DFT results

SrCo2Ga5 [Immm] | hybrid DFT (HSE06) | density of states within about 0.2 eV of the Fermi level: 0.419 states/eV per atom
CdI2-type vanadium(II) bromide | PET-OMat-S+D3(BJ) (machine-learned potential) (remark: not the ground state) | volume: 24.7 Å³/atom